When CsGaS2-mC16 [C2/c] is calculated with DFT-LDA, the E$_{f}$ is -1.18 eV atom⁻¹. We ran r2SCAN meta-GGA on a sheet of Bi$_{2}$Sb$_{4}$Te$_{5}$Se$_{4}$ and found that its computed band gap E$_{g}$ is 0.80 eV. We ran PBE+D3(BJ) on a sheet of Janus PtSSe (4 layers) and found that its cleaving energy is 0.75 J m⁻². When a (010) film of sodium hyperoxide (about 8 Å thick, with S for the outermost O) is calculated with DFT (PBEsol), the average nearest-neighbor distance ⟨d$_{NN}$⟩ is 1.762 Å, the thickness d from the bottommost to the topmost atom is 7.660 Å and the nearest-neighbour distance from a substitution site to the rest of the slab is 1.584 Å. We ran DFT-LDA on tungstia [#221] and found that its calculated density is 7.067 g/cm^3, its average nearest-neighbor distance ⟨d$_{NN}$⟩ is 1.895 Å and its average distance d$_{avg}$ from W to the 6 nearest atoms is 1.895 Å. As measured, WO3 (P21/c) has a density of 7.16 g/cm³. When the V$_{\mathrm{Se}}^{×}$ defect in HfSSe [#156] (27-atom cell, from the pure elements) is calculated with optB88-vdW (remark: doubtful: it includes the strain energy of another functional's geometry), the defect formation energy is 3.72 eV. When Hf substituting for Nb (site 5 of 6) in Nb2AsP [Cm] (8.33% Hf) is calculated with DFT (PBEsol), the lattice constant a is 12.00 Å, the cell length b is 3.372 Å, the unit-cell parameter c is 10.21 Å, the doped-site bond distance d$_{avg}$, averaged over the 6 nearest neighbours is 2.609 Å and the change in average atomic volume is 0.991 %. We ran r2SCAN meta-GGA on Si$_{2}$CGe [#156] and found that its mean density of states in a window of roughly ±0.4 eV centred on E$_{F}$ is 0.196 states/eV per atom. When Ag$_{2}$ClI [#99] is calculated with PBE+D3(BJ), the mean atomic volume is 25.1 A^3/atom. We ran PBE+D3(BJ) on the I$_{\mathrm{Se}}$ defect (site 1 of 3) in Ga$_{4}$Se$_{3}$S [#156] (16.7% I) and found that its doped-site bond distance d$_{avg}$, averaged over the 3 nearest neighbours is 2.893 Å and its change in average atomic volume is 1.611 %. We ran DFT (PBEsol) on Ga$_{3}$InN$_{4}$ [#8] and found that its lattice constant a is 12.05 Å, its cell length b is 3.263 Å, its unit-cell parameter c is 5.673 Å, its calculated density is 6.395 g/cm^3, its average nearest-neighbor distance ⟨d$_{NN}$⟩ is 1.967 Å and its conventional unit-cell parameter β is 117.8 °. When WMo$_{2}$O$_{9}$ [#65] is calculated with PET-OMAD-S (machine-learned potential), the mean atomic volume is 15.0 A^3/atom.